Crystal; Symmetry; Case; Theory; Remark; Result
KBa2O6Cl; R-3m, No. 166; -; r2SCAN50; -; "strong-absorption onset (α = 10 μm⁻¹) 9.224 eV; reflectance R at λ = 589 nm 6.727 %; index of refraction at 589 nm 1.700; optical constant k at λ = 589 nm 0.000; index of refraction at 193 nm 1.801; optical constant k at λ = 193 nm 0.000"
HfMoSnS6; Cm, No. 8; -; LDA; -; DOS near E_F (about ±0.2 eV) 0.355 states/eV per atom
YGa3; Pm-3m, No. 221; -3% biaxial strain in the (001) plane; r²SCAN; doubtful; lowest Γ-point phonon frequency excluding acoustic modes (imaginary reported as negative) 88.07 cm^-1
Y2CuAgSe4; Pm; +2.4% biaxial strain in the (001) plane, other dimensions held; r²SCAN; -; "mean nearest-neighbor separation 2.619 Å; shortest Ag nearest-neighbour distance 2.617 Å; first-shell Ag bond distance (max.) 2.724 Å"
AmOBr; -; sheet; WC; -; largest single-site spin moment (m_max) 5.691 μB
Mg3Cd2ZnS6; P-4m2; -; BEEF-vdW; -; formation enthalpy -1.13 eV per atom
Ba6MgLi; I4/mmm, No. 139; -; HSE06; -; computed bandgap energy 0.00 eV
Fe3SnCd2; P4/mmm, No. 123; -; HSE06; -; magnetic moment 1.44 μB per atom
Ni2V2O7; C2/c, No. 15; -; r2SCAN+rVV10; not the ground state; largest single-site spin moment (m_max) 1.630 μB
TaWMo3; Cm, No. 8; -3.6% biaxial strain in the (001) plane, other dimensions held; r²SCAN; -; computed bandgap energy 0.00 eV
Ag2ZnSiSSe3; Cm, No. 8; -1.2% biaxial strain in the (001) plane; PBEsol; -; average volume per atom 22.5 Å3/atom
TiRuFe2; P4/mmm, No. 123; -; PBEsol; not the ground state; formation enthalpy -0.14 eV per atom